Compound; Space group; System; Functional; Result; experimental value
Pb2STe; R-3m, No. 166; -; DFT-PBEsol; "a-axis length 4.363 Å; length of lattice vector c 21.32 Å; crystal density 8.137 g/cm3; mean nearest-neighbour (NN) spacing 3.032 Å; average bond length from S to its 6 closest atoms 2.978 Å"; -
Zn2SeTe; P3m1; -; DFT-PBEsol; "a-axis length 4.131 Å; length of lattice vector c 6.795 Å; crystal density 5.577 g/cm3; mean nearest-neighbour (NN) spacing 2.489 Å; average bond length from Zn to its 4 closest atoms 2.538 Å"; -
Sn3Ge2SiN8; Pm, No. 6; -; DFT-r2SCAN; "a-axis length 8.366 Å; unit-cell edge length b 3.216 Å; length of lattice vector c 8.435 Å; lattice parameter β (conventional cell) 119.6 °"; -
cadmoselite (CdSe); -; -; DFT-PBEsol; "a-axis length 4.295 Å; length of lattice vector c 7.013 Å; crystal density 5.672 g/cm3; mean nearest-neighbour (NN) spacing 2.629 Å; shortest interatomic distance 2.629 Å"; a = 4.3, c = 7.002 Å (wurtzite), density = 5.74 g/cm³ (300 K)
B32 LiZn; -; -; DFT-PBEsol; "a-axis length 6.073 Å; crystal density 4.290 g/cm3; mean nearest-neighbour (NN) spacing 2.630 Å; shortest interatomic distance 2.630 Å"; a = 6.22 Å (δ'', cF16)
SnSiGe2; R3m, No. 160; substitutional boron impurity at the silicon site, 1 in 7; DFT-PBE; "a-axis length 4.104 Å; length of lattice vector c 20.50 Å; average distance from the impurity site to the 4 nearest atoms 2.187 Å; ΔV_atom/V_atom -3.589 %"; -
Cd4S3Te; P3m1, No. 156; -; DFT-r2SCAN; "a-axis length 4.279 Å; length of lattice vector c 13.98 Å; crystal density 5.046 g/cm3; mean nearest-neighbour (NN) spacing 2.580 Å; average bond length from Te to its 4 closest atoms 2.777 Å"; -
BN; Fmm2, No. 42; -; rev-vdW-DF2; "a-axis length 2.514 Å; unit-cell edge length b 6.597 Å; length of lattice vector c 4.348 Å; crystal density 2.286 g/cm3; mean nearest-neighbour (NN) spacing 1.450 Å; average interlayer distance d 3.299 Å"; BN (cubic, zincblende, F-43m): density = 3.48 g/cm³ (theoretical density)